r2SCAN predicts that Cs₂In₂As₂O₇ (Imm2, No. 44) has a density of states effective mass for electrons of 1.1 m_0, an effective DOS N_c (T = 300 K) of 2.9e+19 cm⁻³, a splitting between the lowest and second-lowest conduction bands of 1.08 eV, a hole effective mass of 5.1 m_0, a m*_DOS,h of 12 m_0 and an effective density of states for holes at T = 300 K of 1.1e+21 cm⁻³. r2SCAN gives NaAlH₂ (Pm, No. 6) a density of states effective mass for electrons of 0.56 m_0, an effective DOS N_c (T = 300 K) of 1.1e+19 cm⁻³, a splitting between the lowest and second-lowest conduction bands of 0.80 eV, a hole effective mass of 0.32 m_0, a m*_DOS,h of 2.2 m_0 and an effective density of states for holes at T = 300 K of 8.3e+19 cm⁻³. r2SCAN+U predicts that Ti₃NbV₂(PO₄)₆ (R3, No. 146) has a density of states effective mass for electrons of 12 m_0, an effective DOS N_c (T = 300 K) of 1.1e+21 cm⁻³, a spacing of the two lowest conduction bands in the spin channel of the CBM of 0.20 eV, a m*_DOS,h of 16 m_0, an effective density of states for holes at T = 300 K of 1.6e+21 cm⁻³ and a ΔE to next VB (same spin) of 0.03 eV. r2SCAN+rVV10 gives Cs₂CdI₂Cl₂ (I4/mmm, No. 139) a density of states effective mass for electrons of 0.45 m_0, an effective DOS N_c (T = 300 K) of 7.6e+18 cm⁻³, a splitting between the lowest and second-lowest conduction bands of 2.63 eV, a hole effective mass of 3.1 m_0, a m*_DOS,h of 10 m_0 and an effective density of states for holes at T = 300 K of 8e+20 cm⁻³. r2SCAN+rVV10 predicts that Cs₂LiRhCl₆ (P3̄m1, No. 164) has a density of states effective mass for electrons of 7.1 m_0, an effective DOS N_c (T = 300 K) of 4.8e+20 cm⁻³, a splitting between the lowest and second-lowest conduction bands of 0.14 eV, a hole effective mass of 4.8 m_0, a m*_DOS,h of 8.8 m_0 and an effective density of states for holes at T = 300 K of 6.5e+20 cm⁻³. r2SCAN gives In2TeO6 (Pnnm) a density of states effective mass for electrons of 0.30 m_0, an effective DOS N_c (T = 300 K) of 4.2e+18 cm⁻³, a splitting between the lowest and second-lowest conduction bands of 2.51 eV, a hole effective mass of 4.6 m_0, a m*_DOS,h of 8.7 m_0 and an effective density of states for holes at T = 300 K of 6.4e+20 cm⁻³. r2SCAN gives KLiNd₂Mo₄O₁₆ (C2/c, No. 15) a density of states effective mass for electrons of 11 m_0, an effective DOS N_c (T = 300 K) of 9.6e+20 cm⁻³, a splitting between the lowest and second-lowest conduction bands of 0.00 eV, a hole effective mass of 4.2 m_0, a m*_DOS,h of 4.5 m_0 and an effective density of states for holes at T = 300 K of 2.4e+20 cm⁻³. r2SCAN predicts that In₃O₂F₅ (Pnma, No. 62) has a density of states effective mass for electrons of 0.29 m_0, an effective DOS N_c (T = 300 K) of 4e+18 cm⁻³, a splitting between the lowest and second-lowest conduction bands of 0.82 eV, a hole effective mass of 2.2 m_0, a m*_DOS,h of 8.5 m_0 and an effective density of states for holes at T = 300 K of 6.2e+20 cm⁻³. r2SCAN+rVV10 predicts that Ca₄HgBr₈ (C2/m, No. 12) has a density of states effective mass for electrons of 1.5 m_0, an effective DOS N_c (T = 300 K) of 4.4e+19 cm⁻³, a splitting between the lowest and second-lowest conduction bands of 0.08 eV, a hole effective mass of 2.9 m_0, a m*_DOS,h of 6.6 m_0 and an effective density of states for holes at T = 300 K of 4.2e+20 cm⁻³. r2SCAN+rVV10 predicts that Fr₂USe₄ (I4/mmm, No. 139) has a density of states effective mass for electrons of 6.4 m_0, an effective DOS N_c (T = 300 K) of 4e+20 cm⁻³, a splitting between the lowest and second-lowest conduction bands of 0.00 eV, a hole effective mass of 1.0 m_0, a m*_DOS,h of 1.9 m_0 and an effective density of states for holes at T = 300 K of 6.8e+19 cm⁻³. r2SCAN predicts that SiP2O7 (P63/m) has a density of states effective mass for electrons of 0.53 m_0, an effective DOS N_c (T = 300 K) of 9.7e+18 cm⁻³, a splitting between the lowest and second-lowest conduction bands of 1.05 eV, a hole effective mass of 2.8 m_0, a m*_DOS,h of 5.3 m_0 and an effective density of states for holes at T = 300 K of 3.1e+20 cm⁻³. r2SCAN gives Ca₄P₆N₁₂S (I4̄3m, No. 217) a density of states effective mass for electrons of 0.54 m_0, an effective DOS N_c (T = 300 K) of 9.9e+18 cm⁻³, a splitting between the lowest and second-lowest conduction bands of 0.24 eV, a hole effective mass of 3.0 m_0, a m*_DOS,h of 5.5 m_0 and an effective density of states for holes at T = 300 K of 3.2e+20 cm⁻³. r2SCAN+U predicts that Sr2TaVO6 (I4/m) has a density of states effective mass for electrons of 1.8 m_0, an effective DOS N_c (T = 300 K) of 5.8e+19 cm⁻³, a spacing of the two lowest conduction bands in the spin channel of the CBM of 0.81 eV, a hole effective mass of 7.7 m_0, a m*_DOS,h of 14 m_0 and an effective density of states for holes at T = 300 K of 1.3e+21 cm⁻³. r2SCAN+U predicts that Fe₁₇InO₂₄ (Imm2, No. 44) has a density of states effective mass for electrons of 1.6 m_0, an effective DOS N_c (T = 300 K) of 4.9e+19 cm⁻³, a spacing of the two lowest conduction bands in the spin channel of the CBM of 0.15 eV, an E_CBM(opposite spin) − E_CBM of 0.71 eV, a hole effective mass of 7.0 m_0 and a m*_DOS,h of 5.6 m_0. r2SCAN gives Sr2UO2N2 (I4/mmm) a density of states effective mass for electrons of 29 m_0, an effective DOS N_c (T = 300 K) of 3.8e+21 cm⁻³, a splitting between the lowest and second-lowest conduction bands of 0.31 eV, a hole effective mass of 0.49 m_0, a m*_DOS,h of 1.6 m_0 and an effective density of states for holes at T = 300 K of 5.3e+19 cm⁻³. r2SCAN+rVV10 predicts that Ba₂HfZrS₆ (Fm3̄m, No. 225) has a density of states effective mass for electrons of 1.0 m_0, an effective DOS N_c (T = 300 K) of 2.6e+19 cm⁻³, a splitting between the lowest and second-lowest conduction bands of 0.00 eV, a hole effective mass of 0.92 m_0, a m*_DOS,h of 2.7 m_0 and an effective density of states for holes at T = 300 K of 1.1e+20 cm⁻³. r2SCAN+rVV10 predicts that Sr₂Ca₂Bi₂S (I4/mmm, No. 139) has a density of states effective mass for electrons of 0.35 m_0, an effective DOS N_c (T = 300 K) of 5.1e+18 cm⁻³, a splitting between the lowest and second-lowest conduction bands of 0.21 eV, a hole effective mass of 0.43 m_0, a m*_DOS,h of 0.75 m_0 and an effective density of states for holes at T = 300 K of 1.6e+19 cm⁻³. r2SCAN predicts that Zn8TeSe7 (F-43m) has a density of states effective mass for electrons of 0.13 m_0, an effective DOS N_c (T = 300 K) of 1.2e+18 cm⁻³, a splitting between the lowest and second-lowest conduction bands of 1.01 eV, a hole effective mass of 0.64 m_0, a m*_DOS,h of 1.8 m_0 and an effective density of states for holes at T = 300 K of 6.1e+19 cm⁻³. r2SCAN+rVV10 predicts that Cs₃Y₃HfS₈ (R3̄m, No. 166) has a density of states effective mass for electrons of 0.56 m_0, an effective DOS N_c (T = 300 K) of 1.1e+19 cm⁻³, a splitting between the lowest and second-lowest conduction bands of 0.33 eV, a hole effective mass of 0.92 m_0, a m*_DOS,h of 2.2 m_0 and an effective density of states for holes at T = 300 K of 8e+19 cm⁻³. r2SCAN+U gives MnTi₄(PO₄)₆ (R3̄, No. 148) a density of states effective mass for electrons of 17 m_0, an effective DOS N_c (T = 300 K) of 1.7e+21 cm⁻³, a spacing of the two lowest conduction bands in the spin channel of the CBM of 0.00 eV, an E_CBM(opposite spin) − E_CBM of 0.02 eV, a hole effective mass of 4.6 m_0 and a m*_DOS,h of 7.1 m_0. r2SCAN+U predicts that CaCr2(P2O7)2 (P1) has a density of states effective mass for electrons of 6.7 m_0, an effective DOS N_c (T = 300 K) of 4.3e+20 cm⁻³, a spacing of the two lowest conduction bands in the spin channel of the CBM of 0.29 eV, a hole effective mass of 6.8 m_0, a m*_DOS,h of 7.1 m_0 and an effective density of states for holes at T = 300 K of 4.7e+20 cm⁻³. r2SCAN+U gives BaTb₂NiO₅ (Immm, No. 71) a density of states effective mass for electrons of 0.79 m_0, an effective DOS N_c (T = 300 K) of 1.8e+19 cm⁻³, a spacing of the two lowest conduction bands in the spin channel of the CBM of 0.72 eV, a hole effective mass of 1.6 m_0, a m*_DOS,h of 2.6 m_0 and an effective density of states for holes at T = 300 K of 1e+20 cm⁻³. r2SCAN+rVV10 gives Pb₂LaUS₆ (R3, No. 146) a density of states effective mass for electrons of 8.5 m_0, an effective DOS N_c (T = 300 K) of 6.2e+20 cm⁻³, a spacing of the two lowest conduction bands in the spin channel of the CBM of 0.02 eV, a m*_DOS,h of 14 m_0, an effective density of states for holes at T = 300 K of 1.3e+21 cm⁻³ and a ΔE to next VB (same spin) of 0.18 eV. r2SCAN+rVV10 gives AgIn₅Se₈ (C2, No. 5) a density of states effective mass for electrons of 0.13 m_0, an effective DOS N_c (T = 300 K) of 1.2e+18 cm⁻³, a splitting between the lowest and second-lowest conduction bands of 1.09 eV, a hole effective mass of 0.78 m_0, a m*_DOS,h of 0.89 m_0 and an effective density of states for holes at T = 300 K of 2.1e+19 cm⁻³. r2SCAN predicts that Nd3MnGaS7 (P63) has a density of states effective mass for electrons of 3.7 m_0, an effective DOS N_c (T = 300 K) of 1.8e+20 cm⁻³, a spacing of the two lowest conduction bands in the spin channel of the CBM of 0.01 eV, a hole effective mass of 2.4 m_0, a m*_DOS,h of 4.0 m_0 and an effective density of states for holes at T = 300 K of 2e+20 cm⁻³. r2SCAN+U predicts that La4NiCo3O12 (P-1) has a density of states effective mass for electrons of 1.8 m_0, an effective DOS N_c (T = 300 K) of 6.2e+19 cm⁻³, a spacing of the two lowest conduction bands in the spin channel of the CBM of 0.20 eV, an E_CBM(opposite spin) − E_CBM of 0.02 eV, a hole effective mass of 0.72 m_0 and a m*_DOS,h of 0.72 m_0. r2SCAN+rVV10 predicts that Y2ZrSe5 (Cmcm) has a density of states effective mass for electrons of 1.6 m_0, an effective DOS N_c (T = 300 K) of 5.3e+19 cm⁻³, a splitting between the lowest and second-lowest conduction bands of 0.00 eV, a hole effective mass of 0.54 m_0, a m*_DOS,h of 0.96 m_0 and an effective density of states for holes at T = 300 K of 2.3e+19 cm⁻³. r2SCAN gives CuTa₂O₆ (Imm2, No. 44) a density of states effective mass for electrons of 13 m_0, an effective DOS N_c (T = 300 K) of 1.1e+21 cm⁻³, a spacing of the two lowest conduction bands in the spin channel of the CBM of 0.00 eV, a hole effective mass of 5.6 m_0, a m*_DOS,h of 13 m_0 and an effective density of states for holes at T = 300 K of 1.1e+21 cm⁻³. r2SCAN+U predicts that Ba₄CeV₃O₁₂ (Im3̄m, No. 229) has a density of states effective mass for electrons of 6.6 m_0, an effective DOS N_c (T = 300 K) of 4.3e+20 cm⁻³, a spacing of the two lowest conduction bands in the spin channel of the CBM of 0.00 eV, an E_CBM(opposite spin) − E_CBM of 0.22 eV, a hole effective mass of 4.0 m_0 and a m*_DOS,h of 5.7 m_0. r2SCAN+rVV10 gives Ba₁₃Sn₈Si₆As₂₂ (I4̄2m, No. 121) a density of states effective mass for electrons of 0.85 m_0, an effective DOS N_c (T = 300 K) of 2e+19 cm⁻³, a splitting between the lowest and second-lowest conduction bands of 0.22 eV, a hole effective mass of 2.7 m_0, a m*_DOS,h of 4.1 m_0 and an effective density of states for holes at T = 300 K of 2.1e+20 cm⁻³. r2SCAN+U+rVV10 predicts that Cs4CaMn3Cl12 (Im-3m) has a density of states effective mass for electrons of 3.8 m_0, an effective DOS N_c (T = 300 K) of 1.9e+20 cm⁻³, a spacing of the two lowest conduction bands in the spin channel of the CBM of 0.00 eV, a hole effective mass of 2.6 m_0, a m*_DOS,h of 5.4 m_0 and an effective density of states for holes at T = 300 K of 3.2e+20 cm⁻³. r2SCAN+rVV10 predicts that UCl₃F (C2/m, No. 12) has a density of states effective mass for electrons of 10 m_0, an effective DOS N_c (T = 300 K) of 8e+20 cm⁻³, a spacing of the two lowest conduction bands in the spin channel of the CBM of 0.00 eV, an E_CBM(opposite spin) − E_CBM of 0.85 eV, a hole effective mass of 18 m_0 and a m*_DOS,h of 8.8 m_0.